- monoclinic PdSnSe4 [P2/m, No. 10], 2D form, 3 layers: HSE06+D3(BJ) theoretical band-gap energy 0.61 eV
- Nb3W2Mo [P4mm], (110) surface, 4.5 Å film: DFT-r2SCAN D(E) averaged from about 0.2 eV below to about 0.2 eV above E_F 1.185 states/eV per atom
- tetragonal HfZrMoZn [P4mm, No. 99], neutral vacancy on the Zn sublattice, 32-atom cell: DFT-PBEsol D(E) averaged from about 0.4 eV below to about 0.4 eV above E_F 0.846 states/eV per atom
- CdZnSiGeAs4 [I-4]: PET-MAD-S 1.6+D3(BJ) (machine-learned potential) formation energy -0.19 eV atom⁻¹
- orthorhombic HfZr2PtAu2Al3 [Amm2, No. 38]: DFT-PBEsol formation energy -0.83 eV atom⁻¹
- tetragonal Mg2FeO4 [I4_1/amd, No. 141], neutral N interstitial defect, 28-atom cell: DFT (LDA) D(E) averaged from about 0.4 eV below to about 0.4 eV above E_F 0.292 states/eV per atom, spin polarization near the Fermi level 27.33 %, net spin magnetic moment per cell 18.51 μB, maximum site-projected spin moment 3.882 μB
- cubic TaNbWRu(110) slab [F-43m, No. 216], 9.0 Å film: DFT-r2SCAN D(E) averaged from about 0.2 eV below to about 0.2 eV above E_F 0.713 states/eV per atom
- rhombohedral Ga2Al5Sb7 [R3m, No. 160], Pb-for-Al substitution (site 3 of 5), 20% Pb: DFT-PBEsol (remark: doubtful) net spin magnetic moment per cell 0.225 μB, maximum site-projected spin moment 0.042 μB
- hexagonal Hf6NiSe2(10-10) slab [P-62m, No. 189], 6.3 Å film: DFT-HSE06 D(E) averaged from about 0.2 eV below to about 0.2 eV above E_F 0.858 states/eV per atom
- Hf2SiAsTe2, neutral Hf-on-Te antisite defect in a sheet, 54-atom cell, from the pure elements: TM (remark: doubtful: it includes the strain energy of another functional's geometry) E_form 5.19 eV
- LaPdSb2, (100) thin film, about 9 Å thick: DFT-PBEsol unit-cell edge length a 4.472 Å, lattice parameter b 9.927 Å, ⟨d_NN⟩ 2.813 Å, thickness t measured between outermost atomic centres 7.403 Å
- monoclinic CuHgF5 [C2/m, No. 12], Cd-for-Cu substitution, 1 in 4: DFT-PBEsol substitutional energy -1.07 eV
- rhombohedral VCo2Si3 [R3m, No. 160]: MS1 D(E) averaged from about 0.4 eV below to about 0.4 eV above E_F 0.468 states/eV per atom
- orthorhombic Ti5C4O(001) slab [Immm, No. 71], 15.2 Å film: MACE-MPA-0 (machine-learned potential) surface energy per unit area 3.36 J m-2
- MgAuSb, (110) thin film, about 11 Å thick (on the ordered crystal's own axes), with Zn for the outermost Mg: DFT-r2SCAN D(E) averaged from about 0.2 eV below to about 0.2 eV above E_F 0.186 states/eV per atom
- tetragonal Fe3PtPdNi3 [P4mm, No. 99], Ag-for-Pd substitution, 1 in 4: DFT-r2SCAN D(E) averaged from about 0.4 eV below to about 0.4 eV above E_F 0.737 states/eV per atom, spin polarization near the Fermi level -62.74 %, net spin magnetic moment per cell 47.66 μB, maximum site-projected spin moment 3.244 μB